First-principles data

We ran GW (G0W0@PBE) on anatase titanium dioxide in I4₁/amd (+4.5% shear strain between [100] and [001]) and found that its calculated band gap is 3.59 eV. As measured, unstrained TiO2 (anatase, I41/amd) has a band gap of 3.2 eV (bulk).
When ordered Cs₀.₇₅Rb₀.₂₅Cl in Cmmm is calculated with HSE06@PBE, the calculated band gap is 6.24 eV.
When Br2 H1 Na1 Zn1 in Pmmm (at 15 GPa) is calculated with HSE06@PBE, the calculated band gap is 2.38 eV.
When ordered MoTe₀.₅S₁.₅ in Cm (+3% uniaxial strain along [001]) is calculated with optB88-vdW, the calculated band gap is 0.52 eV.
When cubic strontium titanate is calculated with GW (G0W0@LDA), the calculated band gap is 3.33 eV. Measurements on it find a band gap of 3.2 eV (cubic perovskite).
We ran DFT-LDA on Cs1 O6 W2 in Fd3̄m (+3% biaxial strain in the (001) plane, other dimensions held) and found that its calculated band gap is 0.00 eV.
We ran GGA-PBEsol on Al1 As2 Ga2 P1 in I4̄m2 and found that its calculated band gap is 1.27 eV.
When C1 In2 N1 Ti4 in P3̄m1 is calculated with r²SCAN, the calculated band gap is 0.00 eV.
When Ga1 N3 Sc1 Y1 in P3m1 is calculated with r²SCAN, the calculated band gap is 1.19 eV.
We ran HSE on LaCuOSe in P4/nmm and found that its calculated band gap is 2.77 eV. Measurements on it find a band gap of 2.8 eV (ZrCuSiAs type).
When yttrium tantalate (YTaO₄) in Cmc2₁ (at 10 GPa) is calculated with AM05, the calculated band gap is 3.67 eV. In experiments on YTaO4 (phase not stated) at ambient pressure, the optical gap is 5.2 eV (luminescence excitation spectrum).
We ran GFN1-xTB (tight binding) on Mo1 S1 Se3 W1 in Cm (-2.4% biaxial strain in the (100) plane, other dimensions held) and found that its calculated band gap is 1.32 eV.
When Mo1 Re1 Te4 in P6̄m2 (at 4 GPa) is calculated with GGA-PBE, the calculated band gap is 0.00 eV.
When Al1 Ca2 O6 Ta1 in I4/m (at 16 GPa) is calculated with HSE06@PBE, the calculated band gap is 6.18 eV.
We ran r²SCAN on rock-salt CaO in Fm-3m and found that its calculated band gap is 4.24 eV. In the lab, it shows a band gap of 6.9 eV (rocksalt).
We ran GGA-PBEsol on C1 N1 Ta1 V1 in Pmm2 and found that its calculated band gap is 0.00 eV.